Calculated properties

Zn4SSePo2 in I-42m, +2% uniaxial strain along [110]; r2SCAN; strain energy: 2.098 meV atom⁻¹; stress along the uniaxial loading direction (positive for tension): 1.333 GPa
laitakarite (Bi4Se3), under uniaxial strain of +2.4% in the [11-20] direction, other dimensions fixed; rVV10; strain energy: 3.946 meV atom⁻¹; stress along the uniaxial loading direction (positive for tension): 1.670 GPa
Rb2K2ZnP2 in R-3m, +3.6% [1-100] uniaxial strain; PET-OMat-S (machine-learned potential); strain energy: 2.752 meV atom⁻¹; stress along the uniaxial loading direction (positive for tension): 0.628 GPa
Ta4SeS11 in Pm, biaxial ε∥ = +1%, (010) plane; r2SCAN+D3(BJ); strain energy: 1.403 meV atom⁻¹; average in-plane stress (tensile positive): 1.205 GPa
CdSnSeTe, sheet, biaxially strained in plane by +1%; r2SCAN; strain energy: 1.067 meV atom⁻¹; average in-plane stress (tensile positive): 0.502 N/m
TaMnNiRh in I-4m2, +0.75% uniaxial strain along [001]; PET-OMat-S (machine-learned potential); strain energy: 0.282 meV atom⁻¹; stress along the uniaxial loading direction (positive for tension): 0.877 GPa
AuInGeSe2S2 in C2, +1.6% uniaxial strain along [100], other dimensions held; PBEsol; strain energy: 1.769 meV atom⁻¹; stress along the uniaxial loading direction (positive for tension): 1.570 GPa
PtSn4-type IrSn4, -1% [001] uniaxial strain; PET-OMat-S (machine-learned potential); strain energy: 0.546 meV atom⁻¹; stress along the uniaxial loading direction (positive for tension): -0.713 GPa
AuCuBr6 in R-3, biaxial ε∥ = -2%, (0001) plane; PBEsol; strain energy: 1.203 meV atom⁻¹; average in-plane stress (tensile positive): -0.345 GPa
Li2SnGeS4 in Cm, biaxial ε∥ = -1%, (100) plane; r2SCAN; strain energy: 1.273 meV atom⁻¹; average in-plane stress (tensile positive): -0.869 GPa
KBe2BO3F2 in R-3c, +2.25% shear strain between [11-20] and [0001]; MACE-MPA-0 (machine-learned potential); strain energy: 0.312 meV atom⁻¹; τ: 0.350 GPa
In3GaTeS3 in Pm, biaxial ε∥ = +0.5%, (001) plane; r2SCAN; strain energy: 0.132 meV atom⁻¹; average in-plane stress (tensile positive): 0.232 GPa
K2BaIrO5 in Immm, -0.5% biaxial strain in the (001) plane; MACE-MPA-0 (machine-learned potential); strain energy: 0.419 meV atom⁻¹; average in-plane stress (tensile positive): -0.810 GPa
Ga4NP2As in Cm, +3% [001] uniaxial strain; PBEsol; strain energy: 6.947 meV atom⁻¹; stress along the uniaxial loading direction (positive for tension): 4.030 GPa
Pb2SnS3 in Amm2, -0.5% [001] uniaxial strain; r2SCAN+rVV10; strain energy: 0.134 meV atom⁻¹; stress along the uniaxial loading direction (positive for tension): -0.281 GPa
SrSiO3 in Pm-3m, -1% biaxial strain in the (001) plane; rSCAN; strain energy: 2.504 meV atom⁻¹; average in-plane stress (tensile positive): -3.863 GPa
Hf2NbAl in Cmcm, -3% [001] uniaxial strain; MACE-MPA-0 (machine-learned potential); strain energy: 8.795 meV atom⁻¹; stress along the uniaxial loading direction (positive for tension): -4.935 GPa
AuAgS4 in P2/c, biaxial ε∥ = +2%, (001) plane; r2SCAN; strain energy: 3.268 meV atom⁻¹; average in-plane stress (tensile positive): 1.286 GPa
Hf2ZrCo in Cmc21, -2.4% [100] uniaxial strain; PET-MAD-S 1.6 (machine-learned potential); strain energy: 4.871 meV atom⁻¹; stress along the uniaxial loading direction (positive for tension): -3.398 GPa
CdHg3Te4 in I-42m, biaxial ε∥ = +2%, (100) plane; Stillinger-Weber (force field); strain energy: 4.206 meV atom⁻¹; average in-plane stress (tensile positive): 0.984 GPa
stannite Cu2HgSnSe4, biaxial ε∥ = +1%, (001) plane; AM05; strain energy: 0.807 meV atom⁻¹; average in-plane stress (tensile positive): 0.507 GPa
Ni5Si in P-62m, +2.25% [11-20] uniaxial strain; PET-MAD-S 1.6 (machine-learned potential); strain energy: 3.512 meV atom⁻¹; stress along the uniaxial loading direction (positive for tension): 4.783 GPa
MgMoN2 in P63/mmc, -0.5% [11-20] uniaxial strain; CHGNet 0.3.0+D3(BJ) (machine-learned potential); strain energy: 0.133 meV atom⁻¹; stress along the uniaxial loading direction (positive for tension): -0.903 GPa
β-tridymite SiO2 in P63/mmc, +3.6% shear strain between [1-100] and [0001]; PBEsol; strain energy: 3.093 meV atom⁻¹; τ: 1.581 GPa